DFT results

gas-phase protolysis MnCp2 + CH3CH2OH → Mn(CH3CH2O)Cp + CpH by ωB97X-D3(BJ) -> r(Mn–O) for the bond formed in the first product 1.85 angstrom, MBO of the newly formed Mn–O bond in product 1 0.84, partial atomic charge (Hirshfeld) on Mn in product 1 0.45 e, length of the newly formed H–C bond in the second product 1.11 angstrom, Mayer bond order of the new H-C bond in the second product 0.92
monoclinic gallium oxide, H$_{\mathrm{i}}$-Li$_{\mathrm{Ga}}$ complex, on the Ga site with 4 O neighbours at a mean 1.84 Å, net spin 2 μB at charge +1 and 1 μB at charge 0 by HISS (remark: this method missed its lab check) -> (0/+) thermodynamic transition level above the valence band edge 1.64 eV, (0/+) thermodynamic transition level below the conduction band edge 3.75 eV
perovskite SrZrO3 with 1 Zn for Zr and 2 Nb for Zr in 8 formula units, lowest arrangement found, stress-free, space group P-1 by r²SCAN+rVV10 (remark: not checked against measurements) -> mean zirconium–ligand distance 2.091 angstrom, length of the shortest bond to any zirconium atom 2.059 angstrom, CN_eff(Zr) 6, maximum Zr displacement from the ideal position 0.00 angstrom, maximum O displacement from the ideal position 0.51 angstrom
monoclinic HfO2 (P21/c), W on Hf's site next to a vacancy of O, charge +1, spin 1/2, on the O site with 4 Hf at a mean 2.20 Å, about C1 symmetry by HSE06 -> combined contribution of all hafnium atoms to the net spin magnetisation -0.04 electrons, combined contribution of all oxygen atoms to the net spin magnetisation 0.18 electrons, combined contribution of all tungsten atoms to the net spin magnetisation 0.85 electrons
corundum (alumina), H$_{\mathrm{i}}$-La$_{\mathrm{Al}}$ complex, charge 0, spin 1/2, about C1 symmetry by HSE06 (remark: this charge is never the stable one) -> combined contribution of all aluminum atoms to the net spin magnetisation 0.02 electrons, combined contribution of all hydrogen atoms to the net spin magnetisation 0.66 electrons, combined contribution of all lanthanum atoms to the net spin magnetisation 0.00 electrons, combined contribution of all oxygen atoms to the net spin magnetisation 0.33 electrons
a-In-Ga-O (cation ratio In:Ga = 2:1), O atom (bonded to 2 In and 1 Ga; 3.79 Å from the defect) at interstitial H (charge +1; as a hydroxyl; nearest metals In at 2.5 Å, In at 2.7 Å, In at 2.7 Å, In at 2.8 Å and In at 2.9 Å) by r2SCAN (remark: such values missed their lab check; a learned potential made the glass) -> ¹⁷O quadrupole coupling constant (C_Q) 5.44 MHz, asymmetry η$_Q$ of the quadrupole coupling tensor 0.68
H/Si(001)-(2×1) (fully covered apart from the reacting sites), band of the antisymmetric deformation of CH3 bonded to Ge (2 modes per cell) at the reacting site after the step SiH3CH3(g) → SiH3* + CH3* (at the two atoms of one dimer (bare Ge and bare Ge)), 2.4 nm² cell by r²SCAN+rVV10 (remark: not checked against measurements; the product may have lower forms) -> per-cell infrared absorption intensity for light polarized normal to the surface 0.8 km/mol
SiCl$_2$/HfSi(210) (Si termination, lattice parameters b < c < a) by optB88-vdW//rev-vdW-DF2 (remark: the same calculation in rev-vdW-DF2 missed its lab check on binding energies) -> Gibbs free energy change on adsorption (harmonic) at 200 °C and 10 Pa -1.32 eV, Gibbs free energy change on adsorption (harmonic) at 300 °C and 10 Pa -1.06 eV, Gibbs free energy change on adsorption (harmonic) at 400 °C and 10 Pa -0.80 eV